an O vacancy near the interface of amorphous SiO2 on β-Ga2O3(010), 0.4 Å into the amorphous SiO2 from interface 1, at a site bonded to 2 Ga + 1 Si | r²SCAN (remark: one site in one model; a metastable level in HSE06; not converged with the cell's size; the same calculation in HSE06 missed its lab check) | E(+2/+1) − E_V(β-Ga2O3): 2.75 eV | E(+1/0) − E_V(β-Ga2O3): 1.59 eV
O vacancy with 2 N in place of 2 O beside it near the interface of amorphous Al2O3 on β-Ga2O3(-201), 1.1 Å into the amorphous Al2O3 from interface 1 | HISS (remark: one site in one model; one charge is only metastable; the defect moves or rebonds away from this site; includes a wider rearrangement of the stack; the same calculation in HSE06 missed its lab check) | E(0/-1) − E_V(β-Ga2O3): 6.81 eV